Calculated properties

| formula | space group | functional | remark | average electron effective mass [mₑ] |
|---|---|---|---|---|
| MgO4Sn3 | I4mm, No. 107 | optB88-vdW | - | 0.37 |
| ordered AgGaS0.5Te1.5 | C2, No. 5 | r2SCAN | - | 0.10 |
| zinc metasilicate (ZnSiO3) | R32, No. 155 | PBEsol | - | 0.32 |
| KS2Sc | P-3m1, No. 164 | OFR2 | - | 0.83 |
| ordered Ga0.25In0.75As0.5P0.25Sb0.25 | Cm, No. 8 | HSE12s | - | 0.04 |
| LaO6PoRh | P312, No. 149 | MGGAC | - | 1.27 |
| AgNaCdSiS4 | I-4 | r2SCAN | - | 0.26 |
| LaInF4 | C2/c | HSE03+SOC | - | 0.62 |
| O7Sb2Te2 | C2/m, No. 12 | HSE06 | doubtful | 1.19 |
| Be3CdTe6Zn2 | P3m1, No. 156 | r2SCAN | - | 0.34 |
| Rb4HCl2Br | P2/m | r2SCAN | doubtful | 1.46 |
| Cl3Li7O2 | I4/mmm, No. 139 | LDA | - | 0.56 |
| Ag2K2S4Ti | C222, No. 21 | LDA | - | 0.64 |
| Pb2Se6Sn3Zn | C2/m, No. 12 | r2SCAN | doubtful | 0.18 |
| ordered Cd0.8Mg0.2Se0.8Te0.2 | Imm2, No. 44 | PBEsol | - | 0.08 |
| CuGaHg2S3Se | P1, No. 1 | HSE06 | - | 0.10 |
| AgF2K | P63/mmc, No. 194 | PBEsol | - | 0.54 |
| H4PdSr2 | I4/mmm, No. 139 | HSE06 | - | 0.41 |
| AsB5N2P2 | Imm2, No. 44 | mBJ | - | 0.37 |
| InSb3STe5 | Pm | r2SCAN+D3(BJ) | doubtful: the gap is so narrow that the bands may be inverted | 0.16 |
| InN4Sc2Y | P2/m, No. 10 | SG4 | - | 0.26 |
| Ag2Te4ZnZr | I-4, No. 82 | HSE06 | - | 0.49 |
| Al7As4P3 | R3m, No. 160 | GAM | - | 0.38 |
| FrLuS2 | P63/mmc | PBEsol | - | 0.42 |